| Crystal | System | Method | Result |
|---|---|---|---|
| gaseous FeF3 | name: iron trifluoride | ωB97M-V//ωB97X-D3(BJ) | F 2p share of the orbital emptied by vertical ionization 66 %; Fe 3d share of the orbital emptied by vertical ionization 32 %; root-mean-square radius of the orbital emptied by vertical ionization 1.5 Å |
| gaseous c-C4H2F6 | name: 1,1,2,2,3,3-hexafluorocyclobutane | ωB97M-V//ωB97X-D3(BJ) | F 2p share of the orbital emptied by vertical ionization 51 %; C 2p share of the orbital emptied by vertical ionization 42 %; share of the orbital emptied by vertical ionization that lies outside the free atoms' occupied shells 6 %; root-mean-square radius of the orbital emptied by vertical ionization 1.8 Å |
| gaseous NbF5(CO) | name: carbonylpentafluoroniobium | ωB97M-V//ωB97X-D3(BJ) | F 2p share of the orbital emptied by vertical ionization 90 %; C 2s share of the orbital emptied by vertical ionization 6 %; root-mean-square radius of the orbital emptied by vertical ionization 2.0 Å |
| gaseous CHF2CF2CHF2 | name: 1,1,2,2,3,3-hexafluoropropane | ωB97M-V//ωB97X-D3(BJ) | F 2p share of the orbital emptied by vertical ionization 56 %; C 2p share of the orbital emptied by vertical ionization 32 %; H 1s share of the orbital emptied by vertical ionization 6 %; share of the orbital emptied by vertical ionization that lies outside the free atoms' occupied shells 5 %; root-mean-square radius of the orbital emptied by vertical ionization 1.8 Å |
| gaseous MnF3 | name: manganese trifluoride | ωB97M-V//ωB97X-D3(BJ) | F 2p share of the orbital emptied by vertical ionization 50 %; Mn 3d share of the orbital emptied by vertical ionization 47 %; root-mean-square radius of the orbital emptied by vertical ionization 1.4 Å |
| gaseous AsF4 | name: arsenic tetrafluoride | ωB97M-V//ωB97X-D3(BJ) | F 2p share of the orbital emptied by vertical ionization 47 %; As 4s share of the orbital emptied by vertical ionization 31 %; As 4p share of the orbital emptied by vertical ionization 18 %; root-mean-square radius of the orbital emptied by vertical ionization 1.6 Å |
| gaseous AsF3 | name: arsenic trifluoride | ωB97M-V//ωB97X-D3(BJ) | F 2p share of the orbital emptied by vertical ionization 49 %; As 4s share of the orbital emptied by vertical ionization 28 %; As 4p share of the orbital emptied by vertical ionization 20 %; root-mean-square radius of the orbital emptied by vertical ionization 1.6 Å |
| gaseous HfF4(OH2) | name: aquatetrafluorohafnium | ωB97M-V//ωB97X-D3(BJ) | F 2p share of the orbital emptied by vertical ionization 63 %; O 2p share of the orbital emptied by vertical ionization 36 %; root-mean-square radius of the orbital emptied by vertical ionization 2.0 Å |
| gaseous [LiF]2 | name: lithium fluoride dimer | ωB97M-V//ωB97X-D3(BJ) | F 2p share of the orbital emptied by vertical ionization 99 %; root-mean-square radius of the orbital emptied by vertical ionization 1.5 Å |
| gaseous SeF6 | name: selenium hexafluoride | ωB97M-V//ωB97X-D3(BJ) | F 2p share of the orbital emptied by vertical ionization 100 %; root-mean-square radius of the orbital emptied by vertical ionization 1.8 Å |
| gaseous GeF4 | name: germanium tetrafluoride | ωB97M-V//ωB97X-D3(BJ) | F 2p share of the orbital emptied by vertical ionization 100 %; root-mean-square radius of the orbital emptied by vertical ionization 1.8 Å |
| gaseous SiHF3 | name: trifluorosilane | ωB97M-V//ωB97X-D3(BJ) | F 2p share of the orbital emptied by vertical ionization 45 %; H 1s share of the orbital emptied by vertical ionization 41 %; Si 3s share of the orbital emptied by vertical ionization 5 %; Si 3p share of the orbital emptied by vertical ionization 5 %; root-mean-square radius of the orbital emptied by vertical ionization 1.6 Å |
| gaseous c-C4H3F5 | name: 1,1,2,2,3-pentafluorocyclobutane | ωB97M-V//ωB97X-D3(BJ) | F 2p share of the orbital emptied by vertical ionization 49 %; C 2p share of the orbital emptied by vertical ionization 42 %; share of the orbital emptied by vertical ionization that lies outside the free atoms' occupied shells 6 %; root-mean-square radius of the orbital emptied by vertical ionization 1.8 Å |
| gaseous SF6 | name: sulfur hexafluoride | ωB97M-V//ωB97X-D3(BJ) | F 2p share of the orbital emptied by vertical ionization 100 %; root-mean-square radius of the orbital emptied by vertical ionization 1.7 Å |
| gaseous AlF3(NCMe) | name: (acetonitrile)trifluoroaluminium | ωB97M-V//ωB97X-D3(BJ) | F 2p share of the orbital emptied by vertical ionization 100 %; root-mean-square radius of the orbital emptied by vertical ionization 1.8 Å |
| gaseous MoHF5 | name: pentafluorohydridomolybdenum | ωB97M-V//ωB97X-D3(BJ) | F 2p share of the orbital emptied by vertical ionization 40 %; H 1s share of the orbital emptied by vertical ionization 33 %; Mo 4d share of the orbital emptied by vertical ionization 20 %; root-mean-square radius of the orbital emptied by vertical ionization 1.6 Å |
| gaseous [AlF3]2 | name: aluminium trifluoride dimer | ωB97M-V//ωB97X-D3(BJ) | F 2p share of the orbital emptied by vertical ionization 99 %; root-mean-square radius of the orbital emptied by vertical ionization 2.6 Å |
| gaseous S2F10 | name: disulfur decafluoride | ωB97M-V//ωB97X-D3(BJ) | F 2p share of the orbital emptied by vertical ionization 65 %; S 3p share of the orbital emptied by vertical ionization 20 %; S 3s share of the orbital emptied by vertical ionization 9 %; share of the orbital emptied by vertical ionization that lies outside the free atoms' occupied shells 7 %; root-mean-square radius of the orbital emptied by vertical ionization 1.8 Å |